First-principles data

compound & system & functional & remark & result \\
\hline
atomic F adsorbate on the Si-terminated IrSi (011) facet & axes b < a < c, the most weakly bound atom of an adsorbed layer of 10.2 F atoms/nm² (8 per cell), with the others left on the surface, most stable site & rev-vdW-DF2 & metastable, as a structure with another adatom moved lies lower & height of F relative to the top atomic plane of the clean surface 2.06 Å; nearest-neighbor F–Si distance 1.61 Å; r(F···F) to the closest other F in the layer 2.46 Å; partial charge on F from Bader analysis -0.81 e \\
gas-phase reaction PH2(tBu) → PH + isobutane & - & ωB97M-V//PBE0-D3(BJ) & not checked against measurements & reaction enthalpy at 298 K 203.1 kJ mol⁻¹; ΔG (298 K, 1 bar) 159 kJ mol⁻¹; ΔG (500 K, 1 bar) 130 kJ mol⁻¹; ΔG (700 K, 1 bar) 101 kJ mol⁻¹ \\
bare CoSi2(111), ending in a Si-Co-Si trilayer & N atom (bonded to 2 C and Zr, and to Si of the surface; one of 3 alike) of intact adsorbed Zr(NEtMe)4, coverage 0.91 per nm² & r2SCAN on r2SCAN+rVV10 geometries & - & net Bader charge of the nitrogen atom in the ground state -1.48 e; QTAIM charge of N in the presence of the core hole, including the hole's charge -1.32 e; Bader electrons gained by the adsorbate upon core-hole creation (overestimates the charge transfer) 0.55 \\
gas-phase reaction cyclo[CH(CH(CH3)2)CH2CH2CH(CH3)CH2CH2] → cyclo[CH(CH(CH3)2)CH2CH2CH(CH3)CHCH] + H2 & - & rev-vdW-DF2//PBE0-D3(BJ) & not checked against measurements & reaction enthalpy at 298 K 102.5 kJ mol⁻¹ \\